Computed values

The band of the Al-O stretch of OH bonded to Al and Zn (mixed with the Al-O stretch of OH bonded to Al and In; one mode per cell) at the reacting site after the step O-AlCl2* + H2O → O-AlCl(OH)* + HCl (earlier: AlCl3 monomer binds at O-H and loses Cl as HCl) on a-InGaZnO4 terminated by OH at an areal density of 6.9 nm⁻² (1.2 nm² supercell) was studied in DFT (PBEsol) (remark: not checked against measurements; one small patch, and a learned potential made the glass; the product may have lower forms; rough, from few k-points), where its in-plane infrared intensity Ix + Iy per cell equals 110 km/mol.
The band of the symmetric C-H stretch of CH2 bonded to C and N (one mode per cell) at the reacting site after the step (O)2Hf(NEtMe)2* + H2O → (O)2Hf(NEtMe)(OH)* + HNEtMe (earlier: Hf(NEtMe)4 binds at O-H and loses NEtMe as HNEtMe, then the grafted group loses NEtMe as HNEtMe to another O-H) on a-SiO2 terminated by OH at an areal density of 4.1 nm⁻² (1.5 nm² supercell) was studied in rev-vdW-DF2 (remark: not checked against measurements; one small patch, and a learned potential made the glass; the product may have lower forms), where its out-of-plane IR intensity per cell equals 11 km/mol.
Within r2SCAN+rVV10, the band of the bend of SiH bonded to three Si (4 modes per cell) at the reacting site after the step Si-H* + CoCp2 → Si-C5H5* + CoH(C5H5) on Si(100)-(2×1), with one H on each dimer atom (1.2 nm² cell) (remark: not checked against measurements; the product may have lower forms) is found to have an out-of-plane IR intensity per cell of 0.3 km/mol.
Within DFT (PBEsol), the band of the O-H stretch of OH bonded to Hf (one mode per cell) at the reacting site before the step OH* + MeSO3H → O3SMe* + H2O on HfO2(-111) (monoclinic, hydroxylated, terminal OH 2.3/nm², bridging OH 2.3/nm²) (1.3 nm² supercell) (remark: not checked against measurements; rough, from few k-points) is found to have an in-plane infrared intensity Ix + Iy per cell of 9.7 km/mol.
The band of the rock of CH3 bonded to Si (mixed with the antisymmetric Si-C stretch of CH3 bonded to Si; the 2nd highest in wavenumber of 4 such; one mode per cell) at the reacting site after the step SiMe3Cl → SiMe3* + Cl* on (0001)-oriented α-Al2O3 with a bare surface (1.4 nm² supercell) was studied in DFT (PBEsol) (remark: not checked against measurements; other bonds also changed, which the equation doesn't show; the product may have lower forms), where its out-of-plane IR intensity per cell equals 0.8 km/mol.
Within r2SCAN+rVV10, the band of the umbrella of CH3 bonded to Al and Mo (one mode per cell) at the reacting site after the step AlHMe2 → AlMe2* + H* on bare Mo(110) (1.1 nm² cell) (remark: not checked against measurements; the product may have lower forms) is found to have an out-of-plane IR intensity per cell of 0.0 km/mol.
The band of the C-C stretch of CH3 bonded to C (mixed with the N-C stretch of CH3 bonded to N; the 2nd highest in wavenumber of 3 such; 2 modes per cell) at the reacting site after the step Hf(NEtMe)4 → Hf(NEtMe)3* + NEtMe* on bare (0001) surface of β-Si3N4 (1.5 nm² supercell) was studied in r2SCAN+rVV10 (remark: not checked against measurements; the product may have lower forms), where its out-of-plane IR intensity per cell equals 15 km/mol.
Within DFT (PBEsol), the band of the symmetric Ru-C stretch of CH2 bonded to C and three Ru (mixed with the skeletal bend at Ru bonded to C and 9 Ru; one mode per cell) at the reacting site after the step ZnEt2 → ZnEt* + Et* on clean Ru(0001) (1.0 nm² supercell) (remark: not checked against measurements; the product may have lower forms) is found to have an out-of-plane IR intensity per cell of 0.0 km/mol.